Simulation summary

Calculations on Cl$_{\mathrm{O}}$ in magnesium platinum oxide (Mg$_{2}$Pt$_{3}$O$_{8}$) (C2/m, monoclinic) (Wyckoff 4i, at 0.4 0 0.63 in direct coordinates) with r2SCAN with HSE06 band edges (remark: further charges may be stable) yield a FWHM at room temperature of the luminescence from hole capture by a centre of charge 0 of 0.41 eV.
With HSE06, we obtain for N$_{\mathrm{S}}$ in hawleyite (CdS) an emission linewidth at room temperature for electron capture by the 0 charge state of 0.43 eV.
Calculations on N$_{\mathrm{O}}$ in barium lanthanum niobium oxide (Ba$_{2}$LaNbO$_{6}$) (C2/m, monoclinic) (8j, frac. coords. 0.04 0.27 0.32) with r2SCAN with HSE06 band edges (remark: further charges may be stable) yield an emission linewidth at room temperature for electron capture by the 0 charge state of 0.69 eV.
Calculations on Nb on Si's site in alpha-Si3N4 (P31c) (site 6c at 0.08 0.51 0) with HSE06 yield an emission linewidth at room temperature for electron capture by the +1 charge state of 0.66 eV.
With r2SCAN with HSE06 band edges, we obtain for Ga$_{\mathrm{Si}}$ in sinoite (Si$_{2}$ON$_{2}$) (remark: further charges may be stable) an emission linewidth at room temperature for electron capture by the 0 charge state of 0.73 eV.
With r2SCAN+rVV10 with HSE06 band edges, we obtain for V on Zn's site in CdZn4Te4Se (Imm2) (site 4d at 0 0.4 0.03) an emission linewidth at room temperature for electron capture by the +1 charge state of 0.27 eV.
Calculations on Ti$_{\mathrm{In}}$ in indium titanium oxide (In$_{2}$Ti$_{2}$O$_{7}$) (C2/m, monoclinic) with r2SCAN with HSE06 band edges (remark: further charges may be stable) yield a FWHM at room temperature of the luminescence from hole capture by a centre of charge 0 of 0.67 eV.
With r2SCAN with HSE06 band edges, we obtain for Ca$_{\mathrm{i}}$ in calcium platinum oxide (Ca$_{2}$Pt$_{3}$O$_{8}$) (R-3m, rhombohedral) (remark: further charges may be stable) an emission linewidth at room temperature for electron capture by the +1 charge state of 0.38 eV.
Calculations on H on O's site in rutile TiO2 (P42/mnm) with HSE06 (remark: further charges may be stable) yield a FWHM at room temperature of the luminescence from hole capture by a centre of charge 0 of 0.70 eV.
With DD-RSH-CAM, we obtain for O vacancy in SrZrO3 (Pnma) (site 4c at 0.48 0.25 0.57) (remark: further charges may be stable) a FWHM at room temperature of the luminescence from hole capture by a centre of charge +1 of 0.65 eV.
Calculations on Zn$_{\mathrm{i}}$ in ordered Mg$_{0.8}$Zn$_{0.2}$O (C2/m, monoclinic) with r2SCAN with HSE06 band edges (remark: further charges may be stable) yield a FWHM at room temperature of the luminescence from hole capture by a centre of charge +1 of 0.74 eV.
With r2SCAN with HSE06 band edges, we obtain for Mn$_{\mathrm{Zn}}$ in Al$_{2}$ZnO$_{4}$ spinel (Fd-3m, cubic) (remark: Its formation energy is below zero at every Fermi level, so either the crystal takes up this defect in bulk, or a competing phase that would limit it isn't listed) an emission linewidth at room temperature for electron capture by the +1 charge state of 0.80 eV.